Calculated properties

Ni3Al2TiO8 (space group Pmc21) by PBE+U -> magnetic moment 0.43 Bohr magnetons per atom